Computed values

compound	space group	functional	result
VMoCo6	P4/mmm	r2SCAN + spin-orbit coupling	anisotropy constant K 0.063 MJ/m³; magneto-crystalline anisotropy energy E_MCA 0.0049 meV per magnetic atom; magnetic anisotropy field HK 0.43 T; magnetic hardness parameter κ 0.77; BH_max limit 27 kJ/m³
GaPt₉Mn₂	No. 123	r2SCAN + spin-orbit coupling	anisotropy constant K 0.98 MJ/m³; magneto-crystalline anisotropy energy E_MCA 0.55 meV per magnetic atom; magnetic anisotropy field HK 4.1 T; magnetic hardness parameter κ 1.85; BH_max limit 71 kJ/m³
Ni14AlSb	P4/mmm	r2SCAN + spin-orbit coupling	anisotropy constant K 0.14 MJ/m³; magneto-crystalline anisotropy energy E_MCA 0.013 meV per magnetic atom
NiMn₅V₆	No. 71	r2SCAN + spin-orbit coupling	anisotropy constant K 0.0091 MJ/m³; magneto-crystalline anisotropy energy E_MCA 0.0008 meV per magnetic atom